First-principles data

According to r2SCAN, H_{i}⁰ in Sc5Ir3 [P-1, triclinic] (32-atom host supercell) has a max. displacement of host atoms of 0.057 Å. According to r2SCAN, a neutral Sn interstitial in InSnSe3 [P-1] (30-atom cell) has a max. displacement of host atoms of 0.217 Å. At the r2SCAN level, As_{i}⁰ in In4Ga2PAs5 [P1, triclinic] (36-atom host supercell) shows a max. displacement of host atoms of 0.844 Å. According to r2SCAN, H_{i}⁰ in La2CoNiN [P4/mmm, tetragonal] (30-atom host supercell) (remark: doubtful: the cells may differ in a second way, such as a distortion that only some of them made, so their differences needn't come from the stated change) has a max. displacement of host atoms of 0.523 Å. According to PBEsol, H_{i}⁰ in LiBaBi [P6_3/mmc, hexagonal] (24-atom host supercell) has a max. displacement of host atoms of 0.790 Å. At the r2SCAN level, a neutral F interstitial in SrMoF6 [P312] (24-atom cell) (remark: doubtful: the result may have an error that comes from the set-up or the analysis) shows a max. displacement of host atoms of 2.078 Å. According to r2SCAN, N_{i}⁰ in Sc3O [P6_322, hexagonal] (24-atom host supercell) has a max. displacement of host atoms of 0.118 Å. At the r2SCAN level, a neutral Hf vacancy (site 1 of 2) in Hf3MnN [Cmcm] (30-atom cell) shows a max. displacement of host atoms of 0.241 Å.